First-principles data

Q: What does an optimally tuned hybrid (PBE-based) give for KErTe2 (R-3m) (remark: 4f levels left out)?
A: The calculated smallest vertical gap minus fundamental gap at the optimally tuned hybrid level is 1.14 eV, the tuned percentage of short-range HF exchange is 38.1 % and the WF spread Ω for the orbital used to tune the hybrid is 3.18 Å².

Task: estimate the Boltzmann equation in PET-MAD, on a structure that the potential relaxed and DFT didn't result for hexagonal ZnO (P63mc) (temperature: 300).
Answer: average lattice thermal conductivity at 300 K from the Boltzmann transport equation with a machine-learned potential 54.14 W/m·K, κ_ph at 300 K along the most thermally conductive direction, from the BTE using a machine learning potential (MLP) 63.14 W/m·K, lowest principal lattice thermal conductivity (LTC) at 300 K from a phonon BTE calculation with a machine learning potential (MLP) 49.64 W/m·K, highest-to-lowest directional ratio of lattice thermal conductivity κ_l at 300 K obtained by solving the BTE with a machine learning potential (MLP) 1.27, isotropic average of κ_l at 300 K in the absence of isotopic disorder (MLFF-based Boltzmann transport calculation) 60.75 W/m·K and avg. phonon linewidth/frequency (300 K, BTE, ML potential) 0.70 %
Experimentally, ZnO (hexagonal, P63mc) has a thermal conductivity of 54 W/(m K) (300 K, mean over crystal axes).

Q: What does Boltzmann equation in r2SCAN give for SrZn2O3 (Cmc21) (temperature: 300)?
A: The orientation-averaged phonon thermal conductivity at 300 K from r²SCAN Boltzmann transport calculations is 4.44 W/m·K, the lowest directional κ_L at 300 K (r2SCAN) is 3.50 W/m·K, the max-to-min anisotropy ratio of the phonon thermal conductivity at 300 K from r²SCAN BTE calculations is 1.51, the r2SCAN BTE mode-averaged phonon linewidth normalized by frequency at 300 K is 2.36 % and the wave-like tunneling fraction of the lattice thermal conductivity at 300 K from the Boltzmann transport equation with r2SCAN is 5.74 %.

Task: estimate the DFT (PBEsol) result for orthorhombic BaTi4O9 (Pmmn) (temperature: 300).
Answer: κ_L along the c axis at 300 K from the phonon BTE with PBEsol 1.59 W/m·K
In the lab, it shows a thermal conductivity of 0.02 W/(cm K) (ceramic, 298 K).

Task: estimate the r2SCAN meta-GGA result for NiAs-type IrSn.
Answer: total magnetic moment per atom 0.00 Bohr magnetons per atom

Task: estimate the a calculation of effective masses (r2SCAN on HSE06's structure, without spin-orbit coupling) result for monoclinic RbCO2N3 (Pm) (remark: or more).
Answer: hole effective mass in the heaviest direction 50 m_0

Q: What does r2SCAN+rVV10 give for cubic Tm3InN (Pm-3m)?
A: The formation energy is -1.27 eV/atom.

Q: What does r2SCAN+D4 give for the (001) triclinic SiAsS surface (P-1)?
A: The surface energy is 0.12 J/m2.

Task: estimate the r2SCAN's bands fitted to HSE06's (with spin-orbit coupling) result for tetragonal RbZn4P3 (P4/mmm).
Answer: electronic band gap used (HSE06 hybrid functional, spin-orbit effects included) 0.97 eV

Task: estimate the r2SCAN meta-GGA result for the (31-1) monoclinic Cu2ZnGeTe2S2 surface (C2) (remark: may be polar).
Answer: surface energy 0.43 J/m2

Task: estimate the G0W0 from r2SCAN result for rutile GeO2 (start: r²SCAN).
Answer: smallest vertical quasi-particle gap at the G₀W₀ level with an r²SCAN reference 4.61 eV and lowest direct bandgap relative to the fundamental bandgap (one-shot GW from r2SCAN) 0.00 eV
Experiment gives GeO2 (P42/mnm) a band gap of 4.6 eV (rutile).

Task: estimate the r2SCAN meta-GGA result for trigonal Rh5Cu (P-3m1) (wavelength: 800, thickness: 10).
Answer: plasma energy (minimum over polarisation directions) 6.18 eV, ratio of the second-largest to the largest principal plasma energy 1, power reflection coefficient at 800 nm 83 %, −ε′/ε″ (800 nm) 1.07, CIE L* 91 and a* 1

Task: estimate the HSE06 hybrid DFT result for In3Al5O12 (Ia-3d).
Answer: calculated smallest valence-to-conduction band separation at the same k-point 4.32 eV, bandgap calculated with spin–orbit coupling (SOC) 4.26 eV, volumetric mass density 5.40 g cm⁻³ and energy relative to competing phases 58 meV/atom

Q: What does r2SCAN meta-GGA give for rhombohedral Y4Bi3Te (R-3m)?
A: The ratio of the second-largest to the largest principal plasma energy is 1, the solar absorptivity of a planar surface is 61 %, the visible light transmittance of a film 10 nm thick is 34 %, the −ε′/ε″ (633 nm) is 0.00, the power reflection coefficient at 633 nm is 39 % and the absolute reflectance anisotropy between polarizations at 633 nm is 2 points.

Q: What does HSE06 hybrid DFT give for monoclinic ZnTeO4 (P2/c)?
A: The calculated smallest valence-to-conduction band separation at the same k-point is 3.03 eV.

Q: What does r2SCAN with the coupling to phonons give for tetragonal YZr2N3 (I4/mmm)?
A: The Sommerfeld coefficient γ (r2SCAN, SOC-corrected where applicable) is 6.01 mJ/(mol K²).